First-principles data

When N3 V2 Zr1 (I4/mmm) is calculated with DFT-PBEsol, the DOS within ~0.2 eV of E$_{F}$ is 0.660 states/eV per atom. We ran MACE-MPA-0 (machine-learned potential) on Ge1 Ni1 Pd1 Si1 (Pm) and found that its compression modulus is 136 GPa. When Al4 As1 P2 Sb1 (Cm) is calculated with DFT (LDA), the mean atomic volume is 22.5 Å³ per atom. When SnGaGe2 (Pmm2) is calculated with DFT-PBEsol, the mean Fermi velocity ⟨v$_{F}$⟩ is 10.69 10⁵ m/s. We ran PBE0 on Cr1 Ni1 O4 (Cmcm) (+1.6% equibiaxial strain in (001)) and found that its maximum local spin moment is 1.616 μ_B. When Mo1 N2 Ti1 (P$\bar{3}$m1) (lattice fixed to that of ZrMoN$_{2}$) is calculated with DFT-PBE, the average nearest-neighbor distance is 2.241 angstrom and the mean distance between the titanium site and the 6 closest atoms is 2.229 angstrom. We ran DFT-PBEsol on O8 Si2 Sn1 Zr1 (Pm) and found that its electron band mass is 0.57 m_0. When fluorite-type CoSi2 (Fm-3m) is calculated with DFT-PBEsol, the volumetric mass density is 5.099 g/cm³, the average nearest-neighbor distance is 2.300 angstrom, the a-axis lattice constant is 5.313 angstrom and the mean distance between the cobalt site and the 8 closest atoms is 2.300 angstrom. Measurements on it find a density of 5 g/cm³ (cubic) and a = 5.356 Å (CaF2 structure, 298 K). When Al1 Ga2 In1 P4 (Pm) is calculated with HSE06@PBE, the theoretical E$_{g}$^dir is 1.846 eV. We ran PBE+D3 on nevskite (BiSe) ((0001) biaxial strain, ε$_{∥}$ = +1%, ε$_{⊥}$ = 0) and found that its theoretical bandgap is 0.00 eV. We ran DFT-PBE on Ag2 Cl6 Sn1 (P4/mnc) and found that its theoretical bandgap is 1.25 eV. We ran DFT-PBEsol on PbZrN2 (P4/nmm) and found that its directionally averaged hole effective mass (harmonic mean) is 0.232 m_0. We ran rev-vdW-DF2 on I2 Mo1 P2 W1 (Pmc2$_{1}$) (-1% [001] uniaxial strain) and found that its mean atomic volume is 22.1 Å³ per atom. When zinc-blende AlP (F$\bar{4}$3m) is calculated with DFT (r2SCAN), the Hill-averaged shear modulus G$_{H}$ is 52.01 GPa, the Hill-averaged Young's modulus is 131.1 GPa, the elastic stiffness c11 is 137.9 GPa, the elastic stiffness c12 is 67.49 GPa and the elastic stiffness c44 is 67.57 GPa. We ran GLLB-SC on orthorhombic TlBr and found that its directionally averaged hole effective mass (harmonic mean) is 0.520 m_0. As measured, TlBr (cubic, Pm-3m) has a hole mass of 0.7 m_e (polaron). When Ga1 In2 Sb3 (Imm2) is calculated with DFT (r2SCAN), the mean atomic volume is 33.0 Å³ per atom. When 2H-SiC (P6$_{3}$mc) (+2% equibiaxial strain in (0001)) is calculated with hybrid DFT (HSE06), the theoretical E$_{g}$^dir is 4.822 eV. Experiment gives unstrained SiC (cubic, F-43m) a smallest direct gap of 6.0 eV (300 K). When CuAu-ordered GaAlAs2 (P-4m2) is calculated with CHGNet 0.3.0 (machine-learned potential), the elastic stiffness c44 is 16.06 GPa, the Poisson's ratio (Voigt–Reuss–Hill average) is 0.406, the empirically predicted hardness H$_{V}$ is 1.565 GPa, the longitudinal wave velocity of the polycrystalline aggregate is 3.902 km s⁻¹, the transverse elastic wave velocity in the polycrystal is 1.549 km s⁻¹ and the θ$_{D}$ from the mean sound velocity is 181.9 K. We ran DFT (r2SCAN) on Cl3 Cs2 I3 Ir1 (R3m) and found that its DOS within ~0.2 eV of E$_{F}$ is 0.754 states/eV per atom, its spin polarisation near the Fermi level is -94.89 % and its maximum local spin moment is 0.565 μ_B. When Al3 As2 O12 P1 (C2) (under uniaxial strain of +1.6% in the [001] direction, other dimensions fixed) is calculated with DFT-PBE, the average nearest-neighbor distance is 1.668 angstrom, the d$_{min}$(O–first shell) is 1.538 angstrom and the maximum distance from O to its first-shell neighbors is 1.771 angstrom. When Nb1 Pt1 S2 Se2 (P3m1) is calculated with DFT (LDA), the DOS within ~0.2 eV of E$_{F}$ is 0.516 states/eV per atom. We ran DFT-PBEsol on O1 S1 Zr1 (P$\bar{4}$m2) (pressure: 5 GPa) (remark: doubtful) and found that its lattice parameter c is 7.116 angstrom. We ran PBE+D3(BJ) on ScSb3Se2Te4 (Pm) and found that its mean atomic volume is 29.2 Å³ per atom. When GeSn2 (I-4m2) is calculated with DFT (LDA) (remark: doubtful), the DOS within ~0.2 eV of E$_{F}$ is 0.039 states/eV per atom.